Calculated properties

DFT-r2SCAN gives Mg6Ga2O9 in R-3m (no spin) a density ρ of 4.14 g/cm3 and a cohesive energy Ec of 5.12 eV atom⁻¹. r²SCAN+U gives Ni2ScO3 in P21/m a volume of 11.3 A^3/atom. DFT-r2SCAN gives Sc3GaO4 in P-1 a net magnetization of 0.00 μB/atom. DFT-r2SCAN predicts that Pt3Zn5Sn2 in I-43m, No. 217 has a volume of 18.1 A^3/atom. DFT-HSE06 predicts that Ca4Y4Mn2Fe3Zr3O24 in Cc, No. 9 has a computed Eg of 2.40 eV. DFT-r2SCAN gives Ru34AlO2 in P-3m1, No. 164 a net magnetization of 0.00 μB/atom. DFT-r2SCAN predicts that Sn2C in P3m1, No. 156 has a volume of 28.2 A^3/atom. DFT-r2SCAN gives Sc2Ge in P4/nmm, No. 129 a volume of 20.6 A^3/atom. DFT-r2SCAN predicts that calcium magnesium dioxide in Pmmn, No. 59 has a volume of 12.6 A^3/atom. PBEsol+DMFT at 600 K with a fixed double counting, paramagnetic gives NiPd2 in Pnma (double counting: fixed, bands: pbesol, kelvin: 600) an energy gap from paramagnetic DMFT of 0.0 eV, a m*/m_band (DMFT) of 1.90, a γ_DMFT per f.u. of 40.5 mJ/(mol K²), a largest long-lived local moment along one axis in paramagnetic DMFT of 0.67 μ_B and a maximum root-mean-square z component of the instantaneous local moment in DMFT of 1.08 μ_B. r²SCAN+rVV10 gives ZnTiSb2O6 in R3, No. 146 an E_f of -2.00 eV atom⁻¹. DFT-r2SCAN gives the (111) surface of Cu2Ge3O8 in C2/m a γ_surf of 0.81 J m-2. r²SCAN+U gives MnTiO4 in I41md a net magnetization of 0.00 μB/atom. r²SCAN+U gives Cu2FeF6 in P-1 a density ρ of 4.69 g/cm3 and an energy relative to the most stable decomposition products of 22 meV per atom. r²SCANh gives Dy3SbO3 in C2/m a volume of 18.3 A^3/atom. DFT-r2SCAN predicts that Na2RaSiO4 in I-42m, No. 121 has a volume of 14.7 A^3/atom. DFT-r2SCAN predicts that Zr3TaRe6Zn2 in P3m1 has a shear modulus μ of 95 GPa and an E of 252 GPa. DFT-r2SCAN predicts that GeTaO4 in P212121, No. 19 has a volume of 15.0 A^3/atom. HSE06 fit to orders, Monte Carlo gives manganous ferrite in Imma, No. 74 (transition: Curie) a Curie temperature TC from exchange parameters fitted to HSE06 energies of magnetic configurations of 759 K. When MnFe2O4 (Fd-3m) is measured, the Curie temperature is 300 °C, or 573 K (polycrystal). r²SCAN+rVV10 gives Mg2WSe4 in P3m1, No. 156 a volume of 21.0 A^3/atom. DFT-HSE06 gives La2CuTi2O8 in Pc, No. 7 an E_f of -2.92 eV atom⁻¹. DFT-r2SCAN gives Ti9V2Co2NiC11 in P4/mmm, No. 123 (remark: the magnetic order is undecided) a maximum magnetic moment on an individual atom of 1.70 μ_B, a μ_0M_s of 0.20 T, a Fermi-level spin polarization magnitude of 5 % and an E(lowest non-FM order) − E(FM) of -0.2 meV per magnetic atom. r²SCAN+rVV10 gives SiTeSe(100) in P21/m, No. 11 a γ_surf of 0.14 J m-2. PET-OMATPES, in a cluster expansion on structures that the potential relaxed and DFT didn't predicts that CoMnO3(OH) in Pm, No. 6 (pair: Co Mn) has an order–disorder transition temperature from an MLIP-based cluster expansion of 770 K, an antisite fraction at 1000 K from an MLIP-based cluster expansion of 24.5 % and an ordering energy ΔE_ord (CE trained on ML potential energies) of 17 meV per atom. r²SCAN+U gives SrLaCrTcO6 in P21, No. 4 a weak ferromagnetic magnetization μ_0M of 7.9 mT. r²SCAN+rVV10 predicts that FeGa2Te4 in I-4, No. 82 has a computed direct gap Eg^dir of 0.68 eV. DFT-r2SCAN gives MnAu6Zn in Pcca a density ρ of 16.08 g/cm3, an energy relative to the most stable decomposition products of 9 meV per atom, a cohesive energy Ec of 3.34 eV atom⁻¹ and a D(EF) of 0.27 per eV per atom. DFT-r2SCAN predicts that BaTi2PdAs4 in Pbcm, No. 57 has an E_f of -0.89 eV atom⁻¹. DFT-r2SCAN gives Lu2WRu6Sn3(010) in Immm, No. 71 a work function φ of 3.88 eV. DFT-r2SCAN gives Ti2Nb8Te3Se13 in P3m1, No. 156 (remark: the magnetic order is undecided) a net magnetization of 0.00 μB/atom. DFT-r2SCAN gives CuAl3O5 in P-3m1, No. 164 an E_f of -2.82 eV atom⁻¹. DFT-r2SCAN predicts that CoRu3Ga4 in P4/mmm, No. 123 has a net magnetization of 0.00 μB/atom.